Compound  Case  Functional  Remark  Result
a shorted capacitor of polar (Pca21) Hf0.5Zr0.5O2 (001) between NbN(110) electrodes  8 cation planes thick, ordered alloy, rock-salt NbN strained to fit the film, abrupt single-domain model, polarization counted from cubic fluorite  PBEsol with a finer k-mesh on r2SCAN+rVV10 geometries  the same calculation in r2SCAN+rVV10 missed its lab check; includes any change in the interface's bonding  change in the interfacial barrier E_C − E_F on ferroelectric switching (P away from minus toward the electrode) 1.24 eV
product complex of the gas-phase protolysis Ir(C2H4)2Cp + N2H4 → Ir(NH2NH)(C2H4)2 + CpH  singlet  ωB97M-V//ωB97X-D3(BJ)  not checked against measurements  298 K enthalpy referenced to the isolated reactants 62.3 kJ mol⁻¹